[B2GP-PLYP-D3(BJ)//ωB97X-D3(BJ)] electron-induced heterolytic cleavage CF2I2 → CFI2⁺ + F⁻ in the gas phase (remark: not checked against measurements): thermochemical threshold energy at 0 K = 8.86 eV
[r²SCAN-D4//ωB97X-D3(BJ)] process RhHCl(g) + e⁻ → RhH(g) + Cl⁺(g) + 2e⁻ (remark: not checked against measurements): thermochemical threshold energy at 0 K = 16.33 eV
[B2GP-PLYP-D3(BJ)//ωB97X-D3(BJ)] gas-phase dissociative ionization e⁻ + TiCp(NH2)3 → Ti(NH2)3⁺ + Cp + 2 e⁻ (remark: not checked against measurements): thermochemical threshold energy at 0 K = 9.84 eV
[ωB97M-V//ωB97X-D3(BJ)] electron-attachment-induced OH loss from gas-phase NiF(OH) giving NiF⁻ (remark: not checked against measurements; a ground state's spin is unsure; an electronic state is unsure): thermochemical threshold energy at 0 K = 2.61 eV
[ωB97M-V//ωB97X-D3(BJ)] gas-phase dissociative ionization e⁻ + MoCp(OH)2 → MoCp(OH) + OH⁺ + 2 e⁻ (remark: not checked against measurements; a ground state's spin is unsure): thermochemical threshold energy at 0 K = 16.75 eV
[ωB97M-V//ωB97X-D3(BJ)] process e⁻ + AlH2(NH2) → AlH2 + NH2⁻ (dissociative attachment, gas phase) (remark: not checked against measurements): thermochemical threshold energy at 0 K = 4.06 eV
[ωB97M-V//ωB97X-D3(BJ)] the gas-phase ion-pair formation e⁻ + W(C2Me2)(CO)4 → W(CO)4⁻ + MeC≡CMe⁺ + e⁻, C2Me2: 2-butyne (remark: not checked against measurements): thermochemical threshold energy at 0 K = 9.92 eV
[r²SCAN-D4//ωB97X-D3(BJ)] the gas-phase ion-pair formation e⁻ + SiF2(NHMe) → SiF2⁻ + NHMe⁺ (rearranged) + e⁻ (remark: not checked against measurements): thermochemical threshold energy at 0 K = 8.12 eV
[B2GP-PLYP-D3(BJ)//ωB97X-D3(BJ)] the gas-phase dissociative ionization e⁻ + B(O)H → BO + H⁺ + 2 e⁻ (remark: not checked against measurements): thermochemical threshold energy at 0 K = 18.30 eV
[PBE0-D3(BJ)//ωB97X-D3(BJ)] electron-attachment-induced NO loss from gas-phase Co(CO)3(NO) giving Co(CO)3⁻ (remark: not checked against measurements; the double hybrid and the other functionals disagree): thermochemical threshold energy at 0 K = 0.30 eV
[r²SCAN-D4//ωB97X-D3(BJ)] the gas-phase dissociative ionization e⁻ + Ga(MeCp)Me → Ga(MeCp) + CH3⁺ + 2 e⁻ (remark: not checked against measurements): thermochemical threshold energy at 0 K = 10.45 eV
[PBE0-D3(BJ)//ωB97X-D3(BJ)] gas-phase dissociative ionization e⁻ + HfCpF3 → HfF3⁺ + Cp + 2 e⁻ (remark: not checked against measurements): thermochemical threshold energy at 0 K = 12.31 eV